{"formula": "silicon (Si)", "case": "interstitial N atom (Nᵢ), charge 0, Cs symmetry, atom: the defect's N, with 3 Si as neighbours", "xc": "r2SCAN", "highest single-atom vibrational wavenumber with all other atoms frozen [cm^-1]": 788, "second-highest vibrational wavenumber from the single-atom partial Hessian (all other atoms frozen) [cm^-1]": 675, "ν̃_E (softest axis, all other atoms fixed) [cm^-1]": 269}
{"formula": "reaction MoH2Cp2* + H* → MoHCp2* + H2* on Si-terminated Mo3Si(110)", "xc": "optB88-vdW//rev-vdW-DF2", "remark": "the same calculation in rev-vdW-DF2 missed its lab check", "activation energy relative to the separately adsorbed reactants [eV]": 0.22}